Calculated properties

trigonal ordered Sn$_{0.5}$Ge$_{0.5}$S$_{1.75}$Se$_{0.25}$ (P3m1)
functional: PBEsol+D3
remark: doubtful: it includes the strain energy of another functional's geometry
energy relative to the composition-weighted average of Sn$_{4}$S$_{7}$Se and Ge$_{4}$S$_{7}$Se in their P3m1 forms: 37.19 meV/atom

trigonal ordered Sn$_{0.75}$Ge$_{0.25}$S$_{1.75}$Se$_{0.25}$ (P3m1)
functional: PBE+D3(BJ)
energy relative to the composition-weighted average of Sn$_{4}$S$_{7}$Se and Ge$_{4}$S$_{7}$Se in their P3m1 forms: 22.61 meV/atom

trigonal ordered Sn$_{0.25}$Ge$_{0.75}$S$_{1.75}$Se$_{0.25}$ (P3m1)
functional: HSE06
remark: doubtful: it includes the strain energy of another functional's geometry
energy relative to the composition-weighted average of Sn$_{4}$S$_{7}$Se and Ge$_{4}$S$_{7}$Se in their P3m1 forms: 19.03 meV/atom